formula & space group & system & method & remark & result \\
\hline
tetragonal BeH$_{4}$O$_{4}$P$_{2}$ & #92 & Ga replacing Be (Ga$_{Be}$) & r2SCAN+rVV10 with HSE06 band edges & - & free-to-bound emission linewidth at 300 K (hole capture in charge state 0) 0.90 eV \\
monoclinic Se$_{5}$Si$_{2}$Sr$_{2}$ & #14 & P replacing Se (P$_{Se}$), 4e site (0.09, 0.08, 0.94) & r2SCAN+rVV10 with HSE06 band edges & - & emission FWHM at 300 K for electron capture in charge state 0 0.37 eV \\
rhombohedral CdK$_{2}$O$_{6}$Se$_{2}$ & #166 & Cl replacing O (Cl$_{O}$) & r2SCAN with HSE06 band edges & - & emission FWHM at 300 K for electron capture in charge state +1 0.76 eV \\
orthorhombic KRbS & #62 & vacant K site (Va$_{K}$) & r2SCAN+rVV10 with HSE06 band edges & further charges may be stable & emission FWHM at 300 K for electron capture in charge state 0 0.40 eV \\
TiO2(B) & C2/m & F on O's site, site 4i at 0.13 0 0.5 & r2SCAN with HSE06 band edges & further charges may be stable & free-to-bound emission linewidth at 300 K (hole capture in charge state 0) 0.62 eV \\
Si2(CN2)N2 & Aea2 & Co on Si's site & r2SCAN with HSE06 band edges & further charges may be stable & free-to-bound emission linewidth at 300 K (hole capture in charge state -2) 0.61 eV \\
monoclinic Er$_{3}$NdS$_{6}$ & #11 & N replacing S (N$_{S}$), 2e site (0.39, 0.25, 0.56) & r2SCAN with HSE06 band edges & further charges may be stable & emission FWHM at 300 K for electron capture in charge state 0 0.46 eV \\
tetragonal CaSe$_{2}$Sr & #129 & native Se interstitial (Se$_{i}$) & r2SCAN+rVV10 with HSE06 band edges & - & emission FWHM at 300 K for electron capture in charge state +1 0.33 eV \\
hexagonal Ga$_{2}$S$_{3}$ & #169 & P replacing S (P$_{S}$), Wyckoff site 6a, x = 0.0, y = 0.35, z = 0.87 & r2SCAN with HSE06 band edges & - & emission FWHM at 300 K for electron capture in charge state 0 0.42 eV \\
trigonal Mg$_{2}$S$_{3}$Sr & #164 & N replacing S (N$_{S}$), crystallographic site 2d, x/a = 1/3, y/b = 2/3, z/c = 0.8 & r2SCAN with HSE06 band edges & - & emission FWHM at 300 K for electron capture in charge state 0 0.61 eV \\
zircon-type AsO$_{4}$Sc & #141 & vacant Sc site (Va$_{Sc}$) & r2SCAN with HSE06 band edges & further charges may be stable & emission FWHM at 300 K for electron capture in charge state -2 0.70 eV \\
Rb2ThF6 & P-62m & Pr on Th's site & r2SCAN with HSE06 band edges & further charges may be stable & emission FWHM at 300 K for electron capture in charge state 0 0.99 eV \\
orthorhombic Ca$_{3}$Ge$_{2}$Sr & #26 & B replacing Ge (B$_{Ge}$), Wyckoff site 2a, x = 0, y = 0.36, z = 0.76 & r2SCAN with HSE06 band edges & - & free-to-bound emission linewidth at 300 K (hole capture in charge state -1) 0.23 eV \\
monoclinic BaF$_{10}$Zr$_{2}$ & #15 & Ta replacing Zr (Ta$_{Zr}$) & r2SCAN with HSE06 band edges & - & free-to-bound emission linewidth at 300 K (hole capture in charge state 0) 0.81 eV \\
triclinic Al$_{3}$GaO$_{6}$ & #2 & vacant Al site (Va$_{Al}$), 2i position, fractional coordinates 0.32, 0.08, 0.68 & r2SCAN with HSE06 band edges & - & emission FWHM at 300 K for electron capture in charge state -2 0.75 eV \\
YVO4 & I41/amd & Si on V's site & hybrid DFT (HSE06) & further charges may be stable & emission FWHM at 300 K for electron capture in charge state 0 0.74 eV \\
La3BO3N2 & Pnma & C on N's site, site 4c at 0.24 0.25 0.3 & r2SCAN with HSE06 band edges & - & free-to-bound emission linewidth at 300 K (hole capture in charge state -1) 0.52 eV \\
rhombohedral AlPSeZn & #160 & F replacing Se (F$_{Se}$) & r2SCAN with HSE06 band edges & - & free-to-bound emission linewidth at 300 K (hole capture in charge state -1) 0.43 eV \\
cubic Bi$_{3}$Ga$_{5}$O$_{12}$ & #230 & Bi on the Ga site (Bi$_{Ga}$), Wyckoff site 16a, x = 0, y = 0, z = 0 & r2SCAN with HSE06 band edges & further charges may be stable & emission FWHM at 300 K for electron capture in charge state +2 0.75 eV \\
SrCaTeSe & R3m & N on Te's site & r2SCAN+rVV10 with HSE06 band edges & further charges may be stable & emission FWHM at 300 K for electron capture in charge state 0 0.45 eV \\
K3Cd2SbO6 & C2/m & Si on Sb's site & r2SCAN with HSE06 band edges & further charges may be stable & emission FWHM at 300 K for electron capture in charge state 0 0.62 eV \\
cubic O$_{8}$Sr$_{6}$Ti & #225 & F replacing O (F$_{O}$), 24e site (0.2, 0, 0) & r2SCAN with HSE06 band edges & further charges may be stable; Its formation energy is below zero at every Fermi level, so either the crystal takes up this defect in bulk, or a competing phase that would limit it isn't listed & free-to-bound emission linewidth at 300 K (hole capture in charge state 0) 0.66 eV \\
alpha-AgGaO2 & R-3m & Ag on Ga's site & hybrid DFT (HSE06) & - & free-to-bound emission linewidth at 300 K (hole capture in charge state -1) 0.50 eV \\
monoclinic AsCdCsSe$_{3}$ & #14 & Ba replacing Cs (Ba$_{Cs}$) & r2SCAN+rVV10 with HSE06 band edges & - & emission FWHM at 300 K for electron capture in charge state 0 0.47 eV \\